DFT results

ordered ZnSe0.5Te0.5 [R3m], antimony replacing zinc (next to 1 Se and 3 Te), 1 of 14 replaced | PBEsol | net spin magnetization integrated over the cell 0.926 μ_B | highest spin magnetic moment among all atomic sites 0.162 μ_B